Computed values

Crystal & Case & Functional & Remark & Mo 3d5/2 binding energy shift referenced to Mo bonded to 6 C in gaseous molybdenum hexacarbonyl [eV] & Initial-state part of the Mo 3d5/2 shift (relative to Mo bonded to 6 C in gaseous hexacarbonylmolybdenum) [eV] & Final-state (screening) part of the Mo 3d5/2 shift (relative to Mo bonded to 6 C in gaseous hexacarbonylmolybdenum) [eV] \\
\hline
hydroxylated ($\bar{1}$11) surface of monoclinic HfO$_{2}$ with 2.3 terminal and 2.3 bridging OH groups per nm² & Mo atom (in Cl3HMoO; bonded to O and 3 Cl, and to 2 O of the surface) of the adsorbed product of the step O-MoCl4* + H2O → O-MoCl3(OH)* + HCl (earlier: MoCl5 binds at O-H and loses Cl as HCl), θ = 0.76 nm⁻² & r2SCAN ΔSCF on r2SCAN+rVV10 geometries & not checked against measurements; the product may have lower forms; about the mean of a spin-split line; functionals disagree widely; less sure for a transition metal in a compound & 2.15 & 2.94 & -0.79 \\